Calculated properties

crystal	symmetry	system	method	remark	valence band maximum below the vacuum level [eV]
Mo2SeSTe2	-	two-dimensional (2D) nanosheet	r2SCAN+rVV10	doubtful	5.92
TiVO4(010) slab	Pmn21, #31	3.7 Å thick	r2SCAN meta-GGA	-	5.15